Calculated properties

With HSE06, we obtain for a Va_Ga[0] center (next to 6 Ga and 8 Rh) in ScRh4Ga3 (Pmmm, No. 47) (32-atom supercell, elemental reference states) (remark: doubtful: it includes the strain energy of another functional's geometry) an E_form of 1.88 eV.
Calculations on a F_i[0] center in ScMoO4F (C2/m, No. 12) (28-atom supercell, elemental reference states) with PBEsol yield an E_form of -0.15 eV.
Calculations on a Va_N[0] center (next to 3 Sc and 3 Y) in ordered YSc2.5In0.5N4 (C2/m, No. 12) (32-atom supercell, elemental reference states) with MACE-MPA-0 (machine-learned potential) yield an E_form of 3.31 eV.
Calculations on an As_P[0] center (site 3 of 3) in Al7P3As4 (P1, No. 1) (28-atom supercell, elemental reference states) with r2SCAN yield an E_form of 0.23 eV.
Calculations on a neutral Al vacancy in YbAl2Si2 (P-3m1) (30-atom cell, from the pure elements) with r2SCAN (remark: doubtful) yield an E_form of 2.01 eV.
Calculations on a neutral Pt vacancy (next to 4 Ni, 4 Pt and 4 V) in V3Pt4Ni (Pmmm) (32-atom cell, from the pure elements) with MACE-MPA-0 (machine-learned potential) yield an E_form of 2.43 eV.
With r²SCAN+D3(BJ), we obtain for a Te_Pt[0] center (next to 3 S and 3 Se) in Pt3S2Se2Te2 (P3m1, No. 156) (36-atom supercell, elemental reference states) an E_form of 1.71 eV.
With TM, we obtain for a Ru_Ti[0] center (site 1 of 3) in Ti5TaRu6 (Immm, No. 71) (24-atom supercell, elemental reference states) (remark: doubtful: it includes the strain energy of another functional's geometry) an E_form of 2.64 eV.